{"formula": "BiLiRb2", "sg": "Cmcm, orthorhombic", "case": "under biaxial strain of +2% in the (001) plane", "xc": "HSE", "maximum first-shell bond length around bismuth [Å]": 2.767, "strain perpendicular to the (001) plane [%]": -1.427}
{"formula": "CuRbSe", "sg": "P63/mmc, hexagonal", "xc": "OFR2", "volume [Å3/atom]": 25.4}
{"formula": "Cd2SPo", "sg": "I-42d, tetragonal", "xc": "rSCAN", "volume [Å3/atom]": 31.3}
{"formula": "Ru3Ir", "sg": "Cmmm, orthorhombic", "xc": "HSE", "volume [Å3/atom]": 13.4}
{"formula": "HfIrSn", "sg": "F-43m", "xc": "LDA", "E_form [eV atom⁻¹]": -0.68}
{"formula": "Zn3NCl2I", "sg": "Pm, monoclinic", "xc": "r²SCAN", "avg. NN distance at the N site (4 neighbors) [Å]": 1.946}
{"formula": "Al2PAs", "sg": "Pmc21, orthorhombic", "case": "pressure: 4 GPa", "xc": "TM", "volume [Å3/atom]": 20.5}
{"formula": "Al2CuBa2", "sg": "R-3m, rhombohedral", "xc": "MACE-MPA-0 (machine-learned potential)", "lowest zone-centre optic mode frequency (negative when imaginary) [cm-1]": 46.09}
{"formula": "AuIr3", "sg": "Cmmm, orthorhombic", "xc": "GGA-PBEsol", "volume [Å3/atom]": 14.7}
{"formula": "Zr2Fe2Al", "sg": "Immm", "case": "+3% uniaxial strain along [100]", "xc": "SevenNet-l3i5 (machine-learned potential)", "energy difference ΔE with respect to the unstrained lattice [meV/atom]": 5.151, "uniaxial stress (+ tensile, − compressive) [GPa]": 3.554}
{"formula": "1T-MnSe2", "sg": "P-3m1", "xc": "LDA (VWN)", "density of states N(E) averaged over approximately EF ± 0.2 eV [states/eV per atom]": 0.638, "average electron speed at the Fermi level [10⁵ m/s]": 2.502, "spin polarisation near the Fermi level [%]": -31.07, "largest local spin magnetic moment μ_spin [μB]": 2.676, "experimental value": "MnSe2 (pyrite, Pa-3): ordered moment = 5 μB (for Mn)"}
{"formula": "Au4Ti", "sg": "I4/m, tetragonal", "case": "under biaxial strain of +2.4% in the (110) plane", "xc": "AM05", "volume [Å3/atom]": 16.9}